Simulation summary

compound, space group, functional, remark, magnetic moment [μ_B/atom]
GaMgBaLiS4, "I-4, No. 82", DFT-r2SCAN, -, 0.0
AlRhRu3TiZrSi, "R3m, No. 160", DFT-HSE06, -, 0.0
Rh3Fe2LiO8, "P4_332, No. 212", r2SCAN+U, -, 0.0
RhLa3O7, "Cmcm, No. 63", DFT-r2SCAN, the magnetic order is undecided, 0.2
Sn7Hf3Pb10O30, "R3, No. 146", r2SCAN+rVV10, -, 0.0
Pt2SnBi, P-6m2, DFT-r2SCAN, -, 0.0
InZnPS, "R3m, No. 160", DFT-HSE06, -, 0.0
HgTiSe2, P-3m1, r2SCAN+rVV10, -, 0.0